* Sc6MgZr3 [P21/m]: r2SCAN magnetisation 0.017 T, spin polarisation at Fermi level -16 %
* CaMo6Se8 [R-3]: r2SCAN unscreened plasma energy of free electrons 1.06 eV, lowest plasmon 20.40 eV, sunlight absorbed by an opaque piece 63 %, daylight through a 10 nm film 32 %, width of hyperbolic range 0.00 eV, mean interband ε2 from 800 to 2500 nm 5.7
* SrPtTeO6 [P312]: r2SCAN bulk modulus 108 GPa
* Cs2Ba3Cu2Sb2S10 [C2/m]: r2SCAN+rVV10 hole mass (along b) 1.7 m_e, hole mass (at 7° from [10−1]) 5.9 m_e, hole mass (at 25° from [101]) 11 m_e
* CdSn2F6·6H2O [P-1]: r2SCAN+rVV10 bulk over shear modulus 2.98, longitudinal sound speed 2.70 km/s, transverse sound speed 1.30 km/s, mean sound speed 1.46 km/s, Debye temperature 196 K, minimum lattice thermal conductivity 0.60 W/(m K)
* Ra2NiCoS4 [P4mm]: HSE06 calculated band gap 1.36 eV
* Ni2Pd5Au5 [C2/m]: r2SCAN sizes of spin moments (with spin-orbit coupling, Ni) 1.09 μB, net spin moment (with spin-orbit coupling) 2.53 μB per formula unit
* SrTe3S6 [Cmc21]: r2SCAN+rVV10 calculated band gap 0.73 eV
* LaZrZn4 [P6/mmm]: r2SCAN bulk modulus 81 GPa
* Fe2Co [I4/mmm]: r2SCAN volume 11.5 Å³ per atom
* Y3Pt2Ga4 [C2/m]: r2SCAN states at the Fermi level per eV per atom of its element (Y 4d) 0.37, states at the Fermi level per eV per atom of its element (Pt 5d) 0.14, states at the Fermi level per eV per atom of its element (Ga 4s) 0.016, states at the Fermi level per eV per atom of its element (Ga 4p) 0.23
* TaNi2Sb2 [Pnma]: r2SCAN+rVV10 electrons per atom (filled shells, Sb 5p) 3.3, band centre from the Fermi level (filled shells, Sb 5p) -3.09 eV
* Mg7Au2 [P-3m1]: r2SCAN interband ε2 (0.5 eV) 107, interband ε2 (0.75 eV) 77, interband ε2 (1 eV) 50, interband ε2 (1.25 eV) 36, interband ε2 (1.5 eV) 25, interband ε2 (2 eV) 15
* Sc3NiZn8 [R3m]: r2SCAN interband ε2 (3 eV) 14, interband ε2 (5 eV) 11
* SrMnPuO6 [P-31c]: r2SCAN+U field gradient Vzz (Sr) -4.53 ×10²¹ V/m², field gradient's asymmetry (Sr) 0.33, quadrupole coupling size (Sr) 33.4 MHz, highest NQR line (Sr) 5.52 MHz, field gradient Vzz (Mn) -1.18 ×10²¹ V/m², field gradient's asymmetry (Mn) 0.58
* KHg(CN)2I [Cmcm]: r2SCAN+rVV10 energy above hull 368 meV/atom, cohesive energy 4.15 eV/atom, density 4.15 g/cm³, formation energy with spin-orbit coupling -0.133 eV/atom
* BaMnGeS4 [Fdd2]: r2SCAN+rVV10 electron mass (along b) 1.4 m_e, electron mass (along c) 1.8 m_e, electron mass (along a) 2.4 m_e
* CaLaCuSe3 [Cmcm]: r2SCAN+rVV10 mean Bader basin volume (Ca) 14.6 Å³, mean Bader basin volume (La) 21.2 Å³, mean Bader basin volume (Cu) 14.9 Å³, mean Bader basin volume (Se) 32.7 Å³
* Ti2Co [I4/mmm]: r2SCAN magnetisation 0.15 T, spin polarisation at Fermi level 5 %
* NiGa2S4 [P-3m1]: r2SCAN+rVV10 mean Bader charge (Ni) 0.89 e, mean Bader charge (Ga) 1.28 e, mean Bader charge (S) -0.86 e
* CoGa2Se4 [P-3m1]: r2SCAN+rVV10 magnetisation 0.075 T, spin polarisation at Fermi level 100 %
* Si(SeO3)2 [P21/c]: r2SCAN elastic constant (C11) 198 GPa, elastic constant (C12) 37.7 GPa, elastic constant (C13) 25.5 GPa, elastic constant (C22) 54.9 GPa, elastic constant (C23) 44.3 GPa, elastic constant (C33) 82.2 GPa
* Sc3TiCo8 [R3m]: r2SCAN field gradient Vzz (Ti) -0.14 ×10²¹ V/m², field gradient's asymmetry (Ti) 0.00, quadrupole coupling size (Ti) 0.821 MHz, highest NQR line (Ti) 0.176 MHz
* YIrIn4 [Cmcm]: r2SCAN resistivity times mean free path along worst axis 29.2 ×10⁻¹⁶ Ω m²